DFT results

In on Hf's site next to a vacancy of O in monoclinic HfO2 in P21/c (on the O site with 3 Hf neighbours at a mean 2.08 Å, net spin 0 μB at charge -1 and 1 μB at charge -2) was studied in DFT-HSE06 (remark: the host also self-traps holes; such energies were too low in their lab check), where its vertical PL energy, valence band hole captured by the defect at q = -2 equals 4.59 eV.